Computed values

compound	symmetry	system	method	transverse elastic wave velocity in the polycrystal [km/s]	Debye temperature from elastic constants [K]	lab value
ordered Cd₀.₅Mg₀.₅Se₀.₅Te₀.₅	Pmn2₁	-	r2SCAN	1.827	195.4	-
RbRaF6	P-3	-	PET-MAD-S 1.6 (machine-learned potential)	1.838	240.9	-
Ir-Cu-Al compound Ir₃CuAl₄	I4/mmm	ordered I4/mmm structure with 50% unlike-atom pairs	SevenNet-0 (machine-learned potential)	1.437	203.3	-
ordered Ga₀.₂Al₀.₈P	I-4m2	-	PBEsol	4.171	505.7	-
Tl-In-Sn-Bi compound TlInSn₂Bi₂	Cm	-	PET-OMat-S (machine-learned potential)	1.007	108.7	-
gallium monoxide	Imm2	-	PBEsol	2.940	391.2	-
Mn₂FeIr₂CoAl₂	P-4m2	-	PBEsol	2.976	428.7	-
TaCoSi (tantalum cobalt silicide)	F-43m	-	PBEsol	3.416	464.8	-
AlB2-type CrB2	P6/mmm	-	HSE06	6.451	1057	Debye temperature 545 K (calorimetric, low-temperature specific heat)
Ag-Co-Ni-Al compound Ag₂CoNiAl₄	P4mm	cell parameters taken from Ru₂CoNiAl₄	PBEsol	3.166	457.5	-
Hf3NbN4	C2/c	-	PET-OMat-S (machine-learned potential)	2.732	404.3	-
BaPtTeS6	P-31m	-	PET-OMat-S (machine-learned potential)	1.372	153.2	-